Zr6VGa2 (space group No. 189) / r²SCAN (remark: doubtful: it relaxed to a cell whose proportions differ from the given one's by over 8%) / C33 110.1 GPa / C44 63.20 GPa / Voigt-Reuss-Hill Poisson ratio ν_VRH 0.341 / longitudinal wave speed cL in a polycrystal 4.857 km s⁻¹ / transverse acoustic velocity vT in polycrystalline form 2.385 km s⁻¹ / Debye temperature derived from elastic moduli 290.9 K
Nb3PtS8 (space group No. 164) / r2SCAN+D3(BJ) / C33 41.98 GPa / C44 13.92 GPa / highest phonon frequency at q = 0 for the cell used in the calculation 368.2 cm^-1 / Voigt-Reuss-Hill Poisson ratio ν_VRH 0.267